* adsorbate-free GaAs(110), reaction PH3(g) → PH2* + H* (dissociative adsorption; PH2 goes to the In atom and H to the As atom) at two bonded surface atoms (bare In and bare As), periodic surface cell, 1.35 nm²: transition-state theory on ωB97M-V//r²SCAN+rVV10 (remark: r2SCAN+rVV10 missed its lab check on barriers) log rate (base 10, s⁻¹ per free site) with the gas at 1 Torr as the initial state, at 400 °C -5.1, log rate (base 10, s⁻¹ per free site) with the gas at 1 Torr as the initial state, at 550 °C -3.6, log rate (base 10, s⁻¹ per free site) with the gas at 1 Torr as the initial state, at 700 °C -2.6
* clean amorphous Al2O3 surface, C atom (bonded to H and 2 C; one of 5 alike) of intact adsorbed aniline, adsorbate coverage of 0.90 per nm²: r²SCAN ΔSCF on r²SCAN+rVV10 geometries (remark: not checked against measurements; one small patch, and a learned potential made the glass) C 1s core-level shift (CLS) vs. C bonded to H and 2 C in gas-phase aniline, averaged over 5 such atoms 0.94 eV, initial-state part of the C 1s shift (relative to C bonded to H and 2 C in gaseous aniline, a mean over 5 such atoms) 1.66 eV, final-state (screening) part of the C 1s shift (relative to C bonded to H and 2 C in gaseous aniline, a mean over 5 such atoms) -0.72 eV
* pristine (101) facet of anatase TiO2, F atom (in C4F6; bonded to C, and to Ti of the surface; F-C 1.38 Å, F-surface Ti 2.46 Å) of reacted hexafluorobutadiene (rearranged), adsorbate coverage of 0.86 per nm²: r²SCAN ΔSCF on r²SCAN+rVV10 geometries (remark: its lab check passed, but had no case like this; other products may be lower) EB(F 1s) (adsorbate-free surface E_vac = 0, calibrated to one experimental line) 693.43 eV
* amorphous multicomponent oxide with In, Ga and Zn cations in a mole ratio of 3:1:1, Zn atom (bonded to 4 O; 2.89 Å from the defect) at an O vacancy (charge 0; the missing O was bonded to 3 In and 1 Zn; nearest metals In at 2.0 Å, In at 2.1 Å, Zn at 2.5 Å, In at 2.7 Å and Zn at 2.9 Å): HSE06 on r²SCAN geometries (remark: such values missed their lab check; a learned potential made the glass; it may ionize in a larger cell; the sign means little, as η is near 1) ⁶⁷Zn NMR quadrupolar coupling parameter C_Q 21.1 MHz
* amorphous In-Ga oxide (In:Ga = 1:5), O atom (bonded to 3 Ga; 2.46 Å from the defect) at interstitial H (charge -1; as H on metal; nearest metals Ga at 1.6 Å, Ga at 1.7 Å, Ga at 2.7 Å, Ga at 3.1 Å and Ga at 3.1 Å): r2SCAN (remark: such values missed their lab check; a learned potential made the glass; usually not the lowest form at this charge) C_Q(¹⁷O) 4.84 MHz, quadrupolar asymmetry parameter ηQ 0.12
* BaTiO3 (perovskite, 8 f.u.) with Y-for-Ti substitution (×1) and interstitial H (×1), stress-free P1 cell, most stable ordering found, pseudocubic frame with a ≤ b ≤ c, single-domain state at 0 K, strain held fixed: LDA (remark: the same calculation in r2SCAN+rVV10 missed its lab check; the cell is polar, so this may be a frozen ferroelectric's response) minimum eigenvalue of the total (electronic + ionic) dielectric tensor 25.8, intermediate principal static relative permittivity 41.2, maximum static dielectric eigenvalue ε_max 78.6
* fluorinated bixbyite Y2O3(111), with 3.1 bridging F per nm², surface O atom (bonded to H and 3 Y; 0.5 Å below the adsorbate-free surface's top heavy atom) beside reacted HCOOH (split into CHO2 (on Y) and H (on O)), coverage 0.52 per nm²: PBEsol ΔSCF on r²SCAN+rVV10 geometries (remark: its lab check passed, but had no case like this; other products may be lower) EB(O 1s) (adsorbate-free surface E_vac = 0, calibrated to one experimental line) 536.71 eV, XPS chemical shift of O 1s from the substrate component 2.49 eV
* amorphous In-Ga-Zn oxide (In:Ga:Zn = 10:1:1), O atom (bonded to 2 In and 1 Ga; 3.40 Å from the defect) at an O vacancy (charge +2; the missing O was bonded to 2 In and 1 Zn; nearest metals Zn at 1.7 Å, In at 2.5 Å, In at 2.6 Å, In at 3.4 Å and In at 3.5 Å): LAK on r²SCAN geometries (remark: such values missed their lab check; a learned potential made the glass) C_Q(¹⁷O) 4.45 MHz
* one Cs atom on free-standing monolayer 1H-WS2 with two neighbouring S vacancies in the upper face, at the transition state for passing through: r²SCAN+rVV10 z − z_mid, with z_mid the mid-plane of the sheet -0.96 Å, Bader partial charge of cesium 0.55 e, Hirshfeld magnetic moment of Cs 0.05 μB, spin moment of the whole cell (N↑ − N↓) 1 μB, shortest Cs–W interatomic distance 2.62 Å, shortest Cs–S interatomic distance 2.63 Å
* NiCl2(10-14) with a single NiCl2 unit added, reaction Ni(TMEDA)* + 2 Cl* → NiCl2(TMEDA)(g) (TMEDA = tetramethylethylenediamine) at the added Ni atom (originally bonded to 4 Cl), 1.44 nm^2 surface supercell: r²SCAN+rVV10 (remark: not checked against measurements) desorption energy of the volatile etch product 1.95 eV
* Si substituting for Sc at the coincidence interface of Al3Sc(111) with Si-terminated 3C-SiC(111), Sc-site substitutional solute 3.2 Å off the interface plane, 1 solute per 1.16 nm², 4:13 surface-cell ratio, 13.9° in-plane rotation, SiC under 4.1% and 4.1% strain: r2SCAN (remark: not checked against measurements; an idealized interface, with no sites tried inside the SiC) impurity segregation energy with respect to a substitutional lattice site in bulk Al3Sc (negative if bound) -0.32 eV
* hydroxylated monoclinic HfO2(001) surface (7.6 bridging OH/nm²), O atom (bonded to H and C; donating an H bond to O) of intact adsorbed acetylacetone (enol), adsorbate coverage of 0.95 per nm²: PBEsol ΔSCF on r²SCAN+rVV10 geometries (remark: not checked against measurements; at best metastable, as a reacted form is lower) O 1s XPS chemical shift vs. O bonded to H and C in gaseous acetylacetone -0.74 eV
* monoclinic zirconium(IV) oxide in P21/c, N-La pair (NO–LaZr), most stable geometry for each charge state: r2SCAN (remark: not checked against measurements) relaxation volume in charge state 0 13.5 Å3, biaxial strain coefficient of the formation energy, (001) plane, tensile strain positive, charge state q = 0 -232 meV/%, strain coefficient of the formation energy for uniaxial stress along [100], tension positive, charge state q = 0 -29 meV/%
* bare β-Ga2O3(010), ordered monolayer of the amine C6H7N (R-NH2 → RNH2*, R = phenyl): rev-vdW-DF2 (remark: this kind of calculation missed its lab check) surface coverage that minimizes the energy per molecule (out of 1.46, 2.91 and 4.37) 1.46 molecules/nm²
* amorphous In-Ga-Zn oxide (In:Ga:Zn = 2:3:1), Ga atom (bonded to 4 O; 3.60 Å from the defect) at an O vacancy (charge 0; the missing O was bonded to 3 In; nearest metals In at 1.4 Å, In at 2.1 Å, In at 2.2 Å, Ga at 3.1 Å and Zn at 3.3 Å): HSE06 on r²SCAN geometries (remark: such values missed their lab check; a learned potential made the glass) ⁷¹Ga NMR quadrupolar coupling parameter C_Q -14.3 MHz
* titanium disilicide (TiSi2) in Fddd, Ar interstitial migration, resting Ar substituting for Si, which is expelled, axes ordered a shortest to c longest, highest-energy transition state for diffusion in (010), Ar with 4 Ti and 6 Si nearest neighbours, displaced host Si: r2SCAN partial charge on argon from Bader analysis -0.30 e, Ar Bader volume 14.9 Å3